Calculated properties

r2SCAN+U gives rhombohedral Sr3Mn2O8 (R-3m) a nearest neighbours (Mn–O) of 1.67 Å and a nearest neighbours (Sr–O) of 2.42 Å.
r2SCAN predicts that KEu(SeO3)2 (C2/c) has a nearest neighbours (Se–O) of 1.69 Å, a nearest neighbours (Eu–O) of 2.38 Å and a nearest neighbours (K–O) of 2.66 Å.
r2SCAN predicts that YAu4Zn (C2/m) has a nearest neighbours (Au–Zn) of 2.56 Å, a nearest neighbours (Au–Au) of 2.72 Å and a nearest neighbours (Y–Au) of 2.97 Å.
r2SCAN gives tetragonal In2Sn (I4/mmm) a nearest neighbours (In–In) of 3.23 Å and a nearest neighbours (Sn–Sn) of 3.23 Å.
r2SCAN predicts that MnPd4Sn (C2/m) has a nearest neighbours (Mn–Pd) of 2.74 Å and a nearest neighbours (Pd–Sn) of 2.74 Å.
r2SCAN+rVV10 predicts that monoclinic C6H4BO2Cl (C2/c) has a nearest neighbours (C–H) of 1.08 Å, a nearest neighbours (B–O) of 1.38 Å, a nearest neighbours (C–C) of 1.38 Å and a nearest neighbours (B–Cl) of 1.74 Å.
r2SCAN gives monoclinic Sr2LaNbO6 (C2/m) a nearest neighbours (Nb–O) of 2.00 Å, a nearest neighbours (La–O) of 2.37 Å and a nearest neighbours (Sr–O) of 2.51 Å.
r2SCAN+rVV10 gives triclinic C11H9ClN4O4 (P-1) a nearest neighbours (H–N) of 1.02 Å, a nearest neighbours (C–H) of 1.08 Å, a nearest neighbours (O–N) of 1.23 Å, a nearest neighbours (C–O) of 1.25 Å, a nearest neighbours (C–N) of 1.31 Å and a nearest neighbours (C–C) of 1.37 Å.
r2SCAN predicts that tetragonal Sc2AgAu3 (P4mm) has a nearest neighbours (Sc–Au) of 2.83 Å, a nearest neighbours (Ag–Au) of 2.87 Å and a nearest neighbours (Au–Au) of 2.88 Å.
r2SCAN gives cubic Tm2O3 (Ia-3) a nearest neighbours (Tm–O) of 2.20 Å.
r2SCAN gives triclinic CaCuIrO5 (P1) a nearest neighbours (Cu–O) of 1.82 Å, a nearest neighbours (Ir–O) of 1.85 Å and a nearest neighbours (Ca–O) of 2.30 Å.
r2SCAN gives orthorhombic Rb2CoRh2S4 (Fmmm) a nearest neighbours (Co–S) of 2.21 Å, a nearest neighbours (Rh–S) of 2.33 Å and a nearest neighbours (Rb–S) of 3.46 Å.
r2SCAN gives cubic YMgCu4 (F-43m) a nearest neighbours (Cu–Cu) of 2.51 Å, a nearest neighbours (Mg–Cu) of 2.97 Å and a nearest neighbours (Y–Cu) of 2.97 Å.
r2SCAN predicts that tetragonal SrGaCmO4 (I4mm) has a nearest neighbours (Ga–O) of 1.92 Å, a nearest neighbours (Cm–O) of 2.34 Å and a nearest neighbours (Sr–O) of 2.38 Å.
r2SCAN predicts that orthorhombic Hf3SnB (Cmcm) has a nearest neighbours (Hf–B) of 2.34 Å and a nearest neighbours (Hf–Sn) of 2.98 Å.
r2SCAN predicts that tetragonal BaAu2Sn2 (I4/mmm) has a nearest neighbours (Au–Sn) of 2.78 Å and a nearest neighbours (Ba–Au) of 3.71 Å.
r2SCAN gives La2Pt4Sn3Ge (P-4m2) a nearest neighbours (Pt–Ge) of 2.61 Å, a nearest neighbours (Pt–Sn) of 2.61 Å and a nearest neighbours (La–Sn) of 3.44 Å.
r2SCAN predicts that Rb3TaO4 (Pnma) has a nearest neighbours (Ta–O) of 1.85 Å and a nearest neighbours (Rb–O) of 2.76 Å.
r2SCAN predicts that orthorhombic BaPdGa4 (Pmma) has a nearest neighbours (Pd–Ga) of 2.40 Å and a nearest neighbours (Ba–Pd) of 3.39 Å.
r2SCAN gives orthorhombic MgZr2N3 (Pnma) a nearest neighbours (Zr–N) of 2.23 Å and a nearest neighbours (Mg–N) of 2.24 Å.
r2SCAN+U predicts that rhombohedral Mn2Fe3Nb(PO4)6 (R3) has a nearest neighbours (P–O) of 1.51 Å, a nearest neighbours (Fe–O) of 1.91 Å, a nearest neighbours (Nb–O) of 1.91 Å and a nearest neighbours (Mn–O) of 2.17 Å.
r2SCAN predicts that monoclinic Ti3Ni2Rh2 (C2/m) has a nearest neighbours (Ti–Ni) of 2.45 Å and a nearest neighbours (Ti–Rh) of 2.53 Å.
r2SCAN+rVV10 gives monoclinic C16H12N2S2 (P2_1/m) a nearest neighbours (C–H) of 1.08 Å, a nearest neighbours (N–N) of 1.33 Å, a nearest neighbours (C–N) of 1.34 Å, a nearest neighbours (C–C) of 1.38 Å and a nearest neighbours (C–S) of 1.75 Å.
r2SCAN+rVV10 predicts that Ta2WSe6 (C2/m) has a nearest neighbours (Ta–Se) of 2.48 Å and a nearest neighbours (W–Se) of 2.59 Å.